hydroxylated (101) face of α-cristobalite SiO$_{2}$ with 4.9 OH nm⁻² present as single silanols, band of the bend of OH bonded to Si (mixed with the Si-O stretch of OH bonded to Si; 2 modes per cell) at the reacting site before the step O-SiMe3* + InMe3 → O-InMe2* + SiMe4 (earlier: SiMe3(NMe2) binds at O-H and loses NMe2 as HNMe2), 1.6 nm² per periodic cell by rev-vdW-DF2 (remark: such values missed their lab check in r2SCAN+rVV10) -> intensity-weighted mean harmonic frequency 879 cm^-1